Within ωB97X-D3(BJ), the gas-phase oxidative addition Cu(hfac) + SiH2Cl2 → CuH(SiHCl2)(hfac) (hfac: hexafluoroacetylacetonate) (remark: a species has a lower, rearranged form; a species is a high-lying triplet, not what would really form) is found to have an entropy of reaction at 298 K and 1 bar of -145.3 J/(mol K) and a ΣZPE(products) − ΣZPE(reactants) of -4.2 kJ mol⁻¹.
The reaction Si-O + H2 → Si-H + H-O of one molecule with one Si-O bond in amorphous-phase Zn2SiO4 (at a representative 1.6 Å Si–O bond, with the attacked Si coordinated by 4 O, and the leaving O by 1 Si and 2 Zn at 96° and 149° to that bond) was studied in PBE0-D3(BJ) on r2SCAN+rVV10 geometries (remark: a learned potential made the glass; reducing the cations instead may be far more favourable; the attacked bond doesn't fully break), where its calculated zone-center band gap of the transition-state supercell equals 4.25 eV and its calculated Γ–Γ gap of the periodic cell in the product configuration equals 4.47 eV.
gaseous Mg(CF3)Cl (name: chloro(trifluoromethyl)magnesium) was studied in G0W0@ωB97X-D3(BJ)//ωB97X-D3(BJ) (remark: not checked against measurements), where its binding energy of the occupied level numbered 2 from the HOMO, degenerate sets counted once equals 12.0 eV, its binding energy of the occupied level numbered 3 from the HOMO, degenerate sets counted once equals 13.2 eV, its binding energy of the occupied level numbered 4 from the HOMO, degenerate sets counted once equals 14.7 eV, its binding energy of the occupied level numbered 5 from the HOMO, degenerate sets counted once equals 15.3 eV, its binding energy of the occupied level numbered 6 from the HOMO, degenerate sets counted once equals 16.3 eV and its binding energy of the occupied level numbered 7 from the HOMO, degenerate sets counted once equals 18.6 eV.
An H atom (of a hydroxyl; nearest O at 1.017 and 1.53 Å; its O has In at 2.08 Å (which has 3 O), In at 2.21 Å (6 O), In at 2.43 Å (5 O)) at interstitial H (charge -1; as a hydroxyl; nearest metals In at 2.6 Å, In at 2.6 Å, In at 2.7 Å, In at 2.8 Å and In at 3.1 Å) in amorphous 10:1:1 indium-gallium-zinc oxide was studied in LAK on r2SCAN geometries (remark: such values missed their lab check, which had only other elements; a learned potential made the glass; it may ionize in a larger cell; metals trap two of the electrons, and in HSE06 such forms are almost never as stable as charge +1), where its ²H quadrupole coupling constant C_Q equals 0.151 MHz and its asymmetry parameter η of the electric field gradient tensor equals 0.08.
The point defect N_i in cubic MgZn3Se4 (P-43m) (chemically ordered alloy) was studied in G0W0@r2SCAN + r2SCAN relaxation energies (remark: a lower state may be missing; the host's gap may be too narrow; not converged with the cell's size; not checked against measurements), where its (1-/0) level relative to the valence band maximum equals 2.04 eV.
An In atom (bonded to 4 O; 3.13 Å from the defect) at two interstitial H from a split H2 (charge 0; as one H on metal and a hydroxyl; the metals nearest to either H are Zn at 1.6 Å, In at 2.7 Å, In at 2.8 Å, Zn at 2.8 Å and In at 3.1 Å) in amorphous 2:1:2 indium-gallium-zinc oxide was studied in HSE06 on r2SCAN geometries (remark: such values missed their lab check, which had only other elements; a learned potential made the glass), where its indium-115 quadrupolar coupling C_Q equals -311 MHz.
Within HSE06, the S_Si–Au_Si center in Si (charge 0, spin 1/2, about Cs symmetry, nucleus: Si with 4 Si at 2.35 to 2.36 Å, 5.86 Å from the atom with the most spin, mean of 2 alike) is found to have an atomic spin population (Voronoi partitioning) of 0.014 electrons, a s-orbital spin population in the atom's PAW sphere of 0.001 electrons and a p-orbital spin population in the atom's PAW sphere of 0.005 electrons.
Within r2SCAN-D4/SMD//B3LYP-D4, the aqueous-phase water attack that cleaves the Si-O bond of a low-k carbon-doped oxide model (the Si(CH3)F2-OSiH3 cluster) (associative mechanism, in pure water, 3 extra water molecules treated explicitly) (remark: this method missed its lab check; the change with temperature is unreliable) is found to have a common logarithm of the transition-state theory (TST) rate per bond per second in pure water at 80 °C of 2.5 and a common logarithm of the transition-state theory (TST) rate per bond per second in pure water at 160 °C of 2.8.
Within r2SCAN ΔSCF on HSE06 geometries, a Zn atom (bonded to 4 O at 1.94 to 2.04 Å; 3.0 Å from the defect's centre; 6.7 Å into the amorphous InGaZnO4 from the other interface) at an O vacancy with added 2 H (charge +4; 6.3 Å into the amorphous InGaZnO4 from the interface) in a stack of amorphous Al2O3 on an amorphous InGaZnO4 substrate (remark: atoms' shifts narrowly missed their lab check; one small model of the interface; includes a wider rearrangement of the stack; an unsure alignment; the passivant doesn't stay bonded at the defect) is found to have a Zn 2p chemical shift relative to the same atom in the absence of the defect of 0.80 eV.
Within HSE06, the H_i–Si_As center in GaAs (ground-state configuration in each charge state) is found to have a P_min (q = 0), lowest principal value of the elastic dipole tensor Pij (P > 0 for expansion) of 3.2 eV, a median of the three elastic dipole tensor eigenvalues for the defect with charge 0 (positive when the crystal tends to expand) of 3.2 eV and a highest principal component of the elastic dipole tensor, P_max (charge state 0, positive for expansion of the host) of 6.2 eV.
a near-interface Ga dangling bond (three N neighbours) with an extra O, Si3N4 on polar-face GaN (0.6 Å deep in GaN, interface 1, Ga-face (0001) GaN/Si3N4) was studied in HSE06 (remark: one site in one model; the passivant also bonds to other atoms; the defect moves or rebonds away from this site), where its integrated spin density in charge state +1 equals 0.00 μB, its shortest bond length of the O atom, to Si, charge state +1 equals 1.613 angstrom and its IAO charge of the O atom, charge state +1 equals -0.88 e.
The reaction Ge-Se + NH3 → Ge-NH2 + H-Se of one molecule with one Ge-Se bond in amorphous-phase GeSe (for one 2.43 Å bond between the attacked Ge (bound to 2 Se, 2 Ge) and the leaving Se (bound to 2 Ge, bond angle 94°), selected for a low-energy transition state) was studied in r2SCAN on r2SCAN+rVV10 geometries (remark: the same calculation in r2SCAN+rVV10 missed its lab check on reaction energies; a learned potential made the glass; other bonds change too), where its net reaction energy E_rxn (reference: molecule in vacuum and empty glass matrix, negative values favorable) equals 0.68 eV.